First-principles data

crystal, symmetry, case, theory, remark, result
HfO2 in the monoclinic P21/c phase with cation-site fractions of 6.25% Y and 6.25% Gd and a compensating O-site vacancy fraction of 3.12%, -, "fully relaxed, single Hf28Y2Gd2O62 SQS", r2SCAN+rVV10, -, cell angle beta 98.9 deg; cell volume divided by the number of cation sites 35.04 Å3
Ti2AlN, P63/mmc, "H_i diffusion, highest-energy TS for 3D migration, H neighbors: 1 N", DFT (r2SCAN), -, lower local-mode energy ħω_⊥ of hydrogen transverse to the path (frozen host) 247 meV; vibrational quantum of H for the higher of two modes orthogonal to the reaction coordinate (rigid host) 308 meV
clean Ru(0001), -, "C atom (in C8H10O2Ru; bonded to 3 C and Ru; one of 2 alike) of the adsorbed product of the step Ru(dmbd)(CO)3 → Ru(dmbd)(CO)2* + CO* (dmbd = 2,3-dimethylbutadiene), surface coverage 0.99 nm⁻²", r2SCAN ΔSCF on r2SCAN+rVV10 geometries, "not checked against measurements; the product may have lower forms; a charge-transfer final state, so the main line may lie higher", "core-level C 1s binding-energy shift (relative to C bonded to 3 C and Ru in gaseous Ru(dmbd)(CO)3, after adding the adsorbate-free surface's work function) -1.38 eV; final-state (screening) part of the C 1s shift (relative to C bonded to 3 C and Ru in gaseous Ru(dmbd)(CO)3, after adding the adsorbate-free surface's work function) -1.92 eV"
β-silicon nitride, P63/m, "O_i-C_Si associate, in the q = -2 charge state", DFT (r2SCAN), such values missed their lab check, "N 1s binding energy shift from the defect-free crystal in the initial-state approximation, for one atom 1.5 Å from the defect centre (lower value of 2 site types at this distance) -0.26 eV; initial-state chemical shift of the nitrogen 1s binding energy, referenced to the perfect lattice, for the atom with the higher value of 2 distinct kinds lying 1.5 Å from the centre of the defect -0.03 eV; N 1s binding energy shift relative to defect-free bulk in the initial-state approximation (single atom 2.2 Å from the defect centre) -3.29 eV; Si 2p binding energy shift from the defect-free crystal in the initial-state approximation, for one atom 2.7 Å from the defect centre (lower value of 2 site types at this distance) -0.64 eV; initial-state chemical shift of the silicon 2p binding energy, referenced to the perfect lattice, for the atom with the higher value of 2 distinct kinds lying 2.7 Å from the centre of the defect -0.58 eV; Si 2p binding energy shift relative to defect-free bulk in the initial-state approximation (single atom 2.8 Å from the defect centre) -0.80 eV"
cyclo[CCCHCHCH] adsorbed on Mo(110), -, -, rev-vdW-DF2, -, net charge of the adsorbed species by Bader analysis -1.33 e; change in work function due to adsorption of one adsorbate per 1.12 nm² -0.50 eV; ω_max of the adsorbate (harmonic) 3133 cm⁻¹
the aqueous cleavage of the Si-Si bond of SiH(SiH3)2-SiH3 (a cluster model of silicon) by OH⁻, -, "3 further explicit waters, etchant at 1 mol/L, associative path", r2SCAN-D4/SMD//B3LYP-D4, this method missed its lab check, "product-complex free energy at 25 °C, referenced to the free reactants -53.3 kJ/mol"
BF3 adsorbed on α-cristobalite SiO2(101) with 4.9 Si-CH3 per nm², -, "molecular adsorbate, areal density 0.61 nm⁻²", r2SCAN+rVV10, -, closest nonbonded contact between adsorbate B and surface O 2.57 Å; maximum adsorption-induced B–F bond length change 0.007 Å
"bare cubic TaN(100), distorted", -, "O atom (bonded to Ta of the surface) of reacted N2O (split into N2 (on Ta) and O (on Ta)), coverage 0.65 per nm²", RPBE ΔSCF on r2SCAN+rVV10 geometries, "its lab check passed, but had no case like this; the thin slab distorts; the surface is metastable, as it has a lower form; the slab is probably too thin, so it may be 0.4 eV off; other products may be lower", O 1s core-electron binding energy (CEBE) from EF on a scale anchored to one measured line 529.99 eV
monoclinic gallium oxide, -, "point defect N_O, charge 0, spin 1/2, on the O site with 3 Ga at a mean 1.87 Å, about Cs symmetry, nucleus: Ga with 3 O at 1.84 to 1.87 Å and 1 N at 1.88 Å, 1.88 Å from the atom with the most spin, mean of 2 alike", hybrid DFT (HSE06), the isotropic part lacks core polarization, gallium-69 hyperfine parameter along the principal axis of weakest coupling -119 MHz; ⁶⁹Ga principal hyperfine coupling constant (second largest in magnitude) -127 MHz; principal value of A(⁶⁹Ga) with the greatest magnitude -129 MHz
"H-covered GaN(0001), strained by +3.0% in its plane", -, "reaction H* + H* → H2(g) (recombinative desorption) at two neighbouring top atoms (Ga-H and Ga-H), θ_H = 0.75 ML, cell area 1.11 nm²", r2SCAN+rVV10, -, "transition-state interatomic distance of the H–H bond made in the reaction 0.78 Å; transition-state interatomic distance of the Ga–H bond broken in the reaction, smaller of two values 2.40 Å; R(Ga-H) in the transition-state geometry, longer of the two bonds broken 2.45 Å; minimum possible magnitude of the imaginary frequency at the saddle point 368 cm⁻¹"
underdense amorphous InGaZnO4 of density 5.24 g/cm³, -, "O atom (neighbours Ga at 1.85 Å (which has 4 O), Ga at 1.85 Å (3 O), In at 2.25 Å (6 O), In at 2.47 Å (6 O); 2.79 Å from the defect) at an O vacancy holding two H (charge 0; as two H on metals; the missing O was bonded to 2 Ga and 1 Zn; nearest metals Ga at 1.9 Å, Zn at 2.1 Å, Ga at 2.2 Å, In at 3.4 Å and Ga at 3.7 Å)", DFT (r2SCAN), not checked against measurements; a learned potential made the glass; with the core hole its sign may differ, "O 1s binding energy shift without final-state effects, relative to the O average in the defect-free film -0.07 eV; initial-state O 1s core-level binding energy shift relative to the same atom in the defect-free structure -0.27 eV"
hydroxyl-covered monoclinic HfO2(-111) with OH densities of 2.3 nm⁻² (terminal) and 2.3 nm⁻² (bridging), -, "surface Hf atom (bonded to 6 O, and to O of the adsorbate; 1.6 Å below the adsorbate-free surface's top heavy atom) beside the adsorbed product of the step O-H* + O-Hf(OH)3* → (O)2Hf(OH)2* + H2O (earlier: HfCl4 binds at O-H and loses Cl as HCl, then H2O replaces the grafted group's Cl with OH, releasing HCl (three times)), surface coverage 0.76 nm⁻²", HSE06 ΔSCF on r2SCAN+rVV10 geometries, "its lab check passed, but had no case like this; the product may have lower forms; less sure for a transition metal in a compound", Hf 4f7/2 binding energy shift relative to the substrate peak 0.33 eV
amorphous phase of In-Ga-Zn-O with 1:1:2 cation stoichiometry, -, "Zn atom (neighbours O at 1.97, 2.03 and 2.11 Å; H at 1.64 Å; nearest metal Zn at 2.77 Å; 1.64 Å from the defect) at interstitial H (charge -1; as H on metal; nearest metals Zn at 1.6 Å, Zn at 1.9 Å, Zn at 2.6 Å, Ga at 2.8 Å and Zn at 3.2 Å)", LAK ΔSCF on r2SCAN geometries, "not checked against measurements; a learned potential made the glass; usually not the lowest form at this charge; without the cell's charged background, about 0.2 eV higher per unit of positive charge", Zn 2p core-level shift (CLS) from the mean Zn binding energy in the pristine film 0.73 eV
"one Sr atom on free-standing monolayer 1T-SnS2 with two S vacancies, one in each face and as close as they can be", -, -, HSE06+rVV10 on r2SCAN+rVV10 geometries, the same calculation in r2SCAN+rVV10 missed its lab check; may not be converged, transition-state energy for penetration relative to the free atom -2.31 eV; relative energy of the pass-through transition state (zero: adatom on pristine sheet) 1.45 eV
gas-phase fragmentation of TiCl4(AsH3)⁺ to Cl⁺ and neutral TiCl3(AsH3), -, -, ωB97M-V//ωB97X-D3(BJ), not checked against measurements, ΔE of dissociation at 0 K 6.79 eV
anatase cell of 16 TiO2 units with 1 Al and 1 P occupying Ti positions, -, "most stable configuration found, fully relaxed cell, P1 symmetry, ideal anatase axes with a ≤ b", PBEsol on r2SCAN+rVV10 geometries, not checked against measurements, "avg. Ti Born effective charge (BEC, aa component) 6.63 e; mean Born charge of titanium in the b direction 5.95 e; site-averaged BEC of Ti along c 5.32 e; avg. Al Born effective charge (BEC, aa component) 2.74 e; mean Born charge of aluminum in the b direction 3.80 e; site-averaged BEC of Al along c 3.74 e"